First-principles data

Task: estimate the DFT (LDA) result for Cl_{O} (site 1 of 6) in ordered K0.5Na0.5NbO3 (space group Pm) (1 in 24) (remark: doubtful: it includes the strain energy of another functional's geometry).
Answer: substitution energy 2.32 eV

Q: What does hybrid DFT (HSE06) give for Y3PtNi8 (space group Cm)?
A: The density of states within about 0.4 eV of the Fermi level is 0.576 states/eV per atom.

Q: What does HISS give for the (110) Co2PtAl3 surface (space group P4/mmm) (7.9 Å film) (remark: doubtful: it includes the strain energy of another functional's geometry)?
A: The surface energy is 0.95 J/m².

Q: What does DFT (r2SCAN) give for the (001) surface of Ir2PtGe4 (space group C2/m) (11.3 Å film)?
A: The mean distance to the nearest neighbour is 2.428 Å, the distance between the film's outermost nuclei is 8.895 Å and the shortest distance between two atoms is 2.371 Å.

Q: What does DFT (r2SCAN) give for neutral Vac_{K} in K2IrBr6 (space group C2/m) (36-atom cell) (remark: doubtful)?
A: The net spin moment of the cell is 5 μB.

Task: estimate the DFT (r2SCAN) result for the (100) Y3GeTe2 surface (space group Immm) (8.4 Å film).
Answer: density of states within about 0.2 eV of the Fermi level 0.520 states/eV per atom

Q: What does AM05 give for Au_{Pt} (next to 5 Pt, 8 Sc and 1 Zn) in Sc5Pt4Zn (space group P4/mmm) (1 in 16) (remark: doubtful: it includes the strain energy of another functional's geometry)?
A: The substitution energy is 0.81 eV.

Q: What does hybrid DFT (HSE06) give for Hf_{Pb} (6-fold site) in minium (Pb3O4) (1 in 12)?
A: The lattice constant a is 8.940 Å, the lattice constant c is 6.560 Å, the mean distance from the doped site to its 6 nearest neighbours is 2.104 Å and the change in volume per atom is -0.869 %.

Q: What does HISS give for the (110) NaLiZnSe2 surface (space group C2/m) (7.6 Å film)?
A: The computed band gap is 3.54 eV.

Task: estimate the r2SCAN+D3(BJ) result for ZrMo2N3 (space group P6_3/mcm).
Answer: density of states within about 0.4 eV of the Fermi level 0.447 states/eV per atom

Q: What does vdW-DF-cx give for a (100) film of Zr2ZnIn (about 11 Å thick ({110} on the underlying tetragonal axes), with Ga for the outermost In)?
A: The work function is 3.31 eV.

Task: estimate the BEEF-vdW result for neutral Ti_{Pd} in TiPd4 (space group I4/m) (30-atom cell, Pd-rich) (remark: doubtful: it includes the strain energy of another functional's geometry).
Answer: formation energy 1.36 eV

Task: estimate the DFT (PBEsol) result for the (101) IrAuSn4 surface (space group P4/mmm) (15.0 Å film).
Answer: density of states within about 0.2 eV of the Fermi level 0.421 states/eV per atom

Q: What does hybrid DFT (HSE06) give for neutral Si_{Pt} (site 2 of 3) in Sc2Pt4ZnSi3 (space group P-4m2) (30-atom cell)?
A: The density of states within about 0.4 eV of the Fermi level is 0.387 states/eV per atom.

Task: estimate the PET-MAD-S 1.6 (machine-learned potential) result for KPbF2Br (space group Cmcm).
Answer: volume 22.8 Å³ per atom

Task: estimate the optB86b-vdW result for CuSn4 (space group P4/nbm) (remark: doubtful: it includes the strain energy of another functional's geometry).
Answer: formation energy -0.02 eV per atom

Task: estimate the SOGGA result for the (0001) surface of Ti6Sn2O (space group P-3m1) (9.4 Å film).
Answer: density of states within about 0.2 eV of the Fermi level 1.359 states/eV per atom

Q: What does B1WC give for neutral Bi_{i} in Na3Ba3SbBi2 (space group P31m) (27-atom cell) (remark: doubtful)?
A: The computed widest gap near the Fermi level is 0.465 eV, the computed gap between filled and empty levels is 0.465 eV and the net spin moment of the cell is 1 μB.

Q: What does hybrid DFT (HSE06) give for GeO (space group Pmn2_1)?
A: The computed band gap is 1.62 eV.

Task: estimate the DFT (r2SCAN) result for neutral C_{i} in CaY8 (space group I4/mmm) (27-atom cell).
Answer: density of states within about 0.4 eV of the Fermi level 1.575 states/eV per atom

Task: estimate the DFT (r2SCAN) result for Ga_{Cd} (next to 4 S) in ordered Mg0.4Cd0.6S0.8Te0.2 (space group I-4m2) (1 in 15) (remark: doubtful).
Answer: net spin moment of the cell 0.250 μB and largest spin moment on one atom 0.054 μB

Q: What does DFT (r2SCAN) give for neutral Zr_{Sc} in ScZr4Zn5 (space group P4/mmm) (40-atom cell)?
A: The density of states within about 0.4 eV of the Fermi level is 0.562 states/eV per atom.

Q: What does PET-OMat-S (machine-learned potential) give for CuAlSeS (space group Cc)?
A: The bulk modulus is 73 GPa.

Task: estimate the HISS+SOC result for the (010) CsSnF3 surface (space group Pnma) (4.5 Å film).
Answer: electron affinity 0.83 eV

Q: What does hybrid DFT (HSE06) give for the (100) Sr3AsBi surface (space group Pmmn) (7.2 Å film)?
A: The electron affinity is 3.56 eV.

Task: estimate the hybrid DFT (HSE06) result for LaAuOS (space group Cmme).
Answer: computed widest gap near the Fermi level 1.586 eV and computed gap between filled and empty levels 1.586 eV

Task: estimate the SevenNet-l3i5+D3(BJ) (machine-learned potential) result for neutral Vac_{As} (site 1 of 4) in ordered In0.8Ga0.2As0.8Sb0.2 (space group Cm) (30-atom cell, from the pure elements).
Answer: formation energy 1.71 eV

Q: What does BEEF-vdW give for neutral Vac_{N} (site 1 of 2) in YHf2N3 (space group Immm) (30-atom cell, from the pure elements) (remark: doubtful: it includes the strain energy of another functional's geometry)?
A: The formation energy is 3.38 eV.

Q: What does hybrid DFT (HSE06) give for the (100) Pd4AuIn surface (space group C2/m) (12.6 Å film) (remark: doubtful: it includes the strain energy of another functional's geometry)?
A: The surface energy is 1.36 J/m².

Q: What does AM05 give for neutral Ca_{As} in Ca3AsP2 (space group P-62m) (36-atom cell) (remark: doubtful)?
A: The net spin moment of the cell is 0.002 μB and the largest spin moment on one atom is 0.000 μB.

Q: What does DFT (PBEsol) give for the (11-20) Hf3Co2NiSi3 surface (space group P3m1) (5.9 Å film)?
A: The surface energy is 2.00 J/m².

Q: What does hybrid DFT (HSE06) give for ordered SnGe0.5Si1.5C (space group Pm) (remark: doubtful: it includes the strain energy of another functional's geometry)?
A: The formation energy is 0.63 eV per atom.